MgCoNi2N (P4/mmm); DFT (r2SCAN); C13 104.3 GPa; C33 374.1 GPa; C44 80.23 GPa; maximum atom-resolved spin moment 1.509 μ_B; Poisson's ratio (Voigt–Reuss–Hill average) 0.293; longitudinal wave velocity of the polycrystalline aggregate 6.766 km s⁻¹
VNi (P4/nmm); DFT (PBEsol); C13 168.5 GPa; C33 337.3 GPa; C44 118.2 GPa; Poisson's ratio (Voigt–Reuss–Hill average) 0.364
Co8Al (I4/mmm); DFT (PBEsol); C13 183.0 GPa; C33 299.8 GPa; C44 159.3 GPa; maximum atom-resolved spin moment 1.497 μ_B; Poisson's ratio (Voigt–Reuss–Hill average) 0.296; longitudinal wave velocity of the polycrystalline aggregate 6.459 km s⁻¹
CoPdNi (P3m1); DFT (PBEsol); C13 138.9 GPa; C33 367.9 GPa; C44 61.13 GPa; maximum atom-resolved spin moment 1.852 μ_B; Poisson's ratio (Voigt–Reuss–Hill average) 0.332
BeHgS2 (R3m); DFT (PBEsol); C13 52.95 GPa; C33 169.7 GPa; C44 28.82 GPa; Poisson's ratio (Voigt–Reuss–Hill average) 0.321; longitudinal wave velocity of the polycrystalline aggregate 4.287 km s⁻¹; transverse sound velocity v_t of the polycrystalline aggregate 2.199 km s⁻¹
LaAuO (R-3m); DFT (PBEsol); C13 76.77 GPa; C33 106.0 GPa; C44 51.19 GPa; Poisson's ratio (Voigt–Reuss–Hill average) 0.348; longitudinal wave velocity of the polycrystalline aggregate 3.751 km s⁻¹; transverse sound velocity v_t of the polycrystalline aggregate 1.813 km s⁻¹
Cs5HBr4 (I4/mmm); DFT (PBEsol); C13 3.34 GPa; C33 27.72 GPa; C44 3.21 GPa; Poisson's ratio (Voigt–Reuss–Hill average) 0.291; longitudinal wave velocity of the polycrystalline aggregate 2.298 km s⁻¹; transverse sound velocity v_t of the polycrystalline aggregate 1.248 km s⁻¹
CaRuGa2 (R-3m); DFT (PBEsol); C13 36.97 GPa; C33 88.77 GPa; C44 32.65 GPa; Poisson's ratio (Voigt–Reuss–Hill average) 0.310; longitudinal wave velocity of the polycrystalline aggregate 4.499 km s⁻¹; transverse sound velocity v_t of the polycrystalline aggregate 2.360 km s⁻¹
Co3Ni2 (R-3m); DFT (PBEsol); C13 125.0 GPa; C33 459.2 GPa; C44 101.2 GPa; maximum atom-resolved spin moment 1.669 μ_B; Poisson's ratio (Voigt–Reuss–Hill average) 0.286; longitudinal wave velocity of the polycrystalline aggregate 6.477 km s⁻¹
MnGeTe3 (R-3); rVV10; C13 18.69 GPa; C33 33.09 GPa; C44 7.88 GPa; maximum atom-resolved spin moment 3.590 μ_B; Poisson's ratio (Voigt–Reuss–Hill average) 0.309
RhAuCu2 (P4/mmm); DFT (PBEsol); C13 178.5 GPa; C33 194.7 GPa; C44 93.37 GPa; Poisson's ratio (Voigt–Reuss–Hill average) 0.375; longitudinal wave velocity of the polycrystalline aggregate 4.453 km s⁻¹; transverse sound velocity v_t of the polycrystalline aggregate 1.989 km s⁻¹
MnCuGa (P-62m); DFT (PBEsol); C13 81.68 GPa; C33 220.2 GPa; C44 65.85 GPa; maximum atom-resolved spin moment 3.011 μ_B; Poisson's ratio (Voigt–Reuss–Hill average) 0.278; longitudinal wave velocity of the polycrystalline aggregate 5.272 km s⁻¹
MnFeNi6 (P4/mmm); DFT (PBEsol); C13 165.6 GPa; C33 299.6 GPa; C44 148.8 GPa; maximum atom-resolved spin moment 3.164 μ_B; Poisson's ratio (Voigt–Reuss–Hill average) 0.281
MnFe4PtNi4 (P4mm); DFT (PBEsol); C13 152.9 GPa; C33 318.2 GPa; C44 141.5 GPa; maximum atom-resolved spin moment 2.671 μ_B; Poisson's ratio (Voigt–Reuss–Hill average) 0.271; longitudinal wave velocity of the polycrystalline aggregate 5.789 km s⁻¹
TiCo2Al2 (R3m); DFT (PBEsol); C13 103.1 GPa; C33 299.8 GPa; C44 39.23 GPa; maximum atom-resolved spin moment 0.714 μ_B; Poisson's ratio (Voigt–Reuss–Hill average) 0.377; longitudinal wave velocity of the polycrystalline aggregate 5.856 km s⁻¹
Al2SiSe (I-42d); DFT (PBEsol); C13 47.82 GPa; C33 95.08 GPa; C44 39.61 GPa; Poisson's ratio (Voigt–Reuss–Hill average) 0.288; longitudinal wave velocity of the polycrystalline aggregate 6.043 km s⁻¹; transverse sound velocity v_t of the polycrystalline aggregate 3.300 km s⁻¹
ZrTiAg (I4mm); DFT (PBEsol); C13 107.6 GPa; C33 151.0 GPa; C44 71.72 GPa; Poisson's ratio (Voigt–Reuss–Hill average) 0.330; longitudinal wave velocity of the polycrystalline aggregate 4.924 km s⁻¹; transverse sound velocity v_t of the polycrystalline aggregate 2.482 km s⁻¹
MnCo4Ge6 (I-42m); DFT (PBEsol); C13 98.46 GPa; C33 259.3 GPa; C44 84.03 GPa; maximum atom-resolved spin moment 3.974 μ_B; Poisson's ratio (Voigt–Reuss–Hill average) 0.284; longitudinal wave velocity of the polycrystalline aggregate 5.681 km s⁻¹
ZrPd2Au (I4/mmm); DFT (PBEsol); C13 147.8 GPa; C33 272.9 GPa; C44 94.20 GPa; Poisson's ratio (Voigt–Reuss–Hill average) 0.321; longitudinal wave velocity of the polycrystalline aggregate 4.780 km s⁻¹; transverse sound velocity v_t of the polycrystalline aggregate 2.453 km s⁻¹
Hf3Cr2N5 (I4/mmm); DFT (PBEsol); C13 119.3 GPa; C33 533.9 GPa; C44 120.5 GPa; maximum atom-resolved spin moment 2.375 μ_B; Poisson's ratio (Voigt–Reuss–Hill average) 0.241; longitudinal wave velocity of the polycrystalline aggregate 6.407 km s⁻¹
Mn2Fe5Co (P-6m2); DFT (PBEsol); C13 149.5 GPa; C33 615.6 GPa; C44 173.7 GPa; Poisson's ratio (Voigt–Reuss–Hill average) 0.241; longitudinal wave velocity of the polycrystalline aggregate 7.661 km s⁻¹; transverse sound velocity v_t of the polycrystalline aggregate 4.474 km s⁻¹
CaAg2Se2 (P-3m1); DFT (PBEsol); C13 43.08 GPa; C33 90.07 GPa; C44 25.54 GPa; Poisson's ratio (Voigt–Reuss–Hill average) 0.326; longitudinal wave velocity of the polycrystalline aggregate 3.886 km s⁻¹; transverse sound velocity v_t of the polycrystalline aggregate 1.973 km s⁻¹
Cd4SSe2Te (I-42m); DFT (PBEsol); C13 45.23 GPa; C33 62.75 GPa; C44 22.76 GPa; Poisson's ratio (Voigt–Reuss–Hill average) 0.362; longitudinal wave velocity of the polycrystalline aggregate 3.591 km s⁻¹; transverse sound velocity v_t of the polycrystalline aggregate 1.670 km s⁻¹
CdHgZn6Se8 (P-42m); DFT (PBEsol); C13 51.48 GPa; C33 81.04 GPa; C44 33.14 GPa; Poisson's ratio (Voigt–Reuss–Hill average) 0.327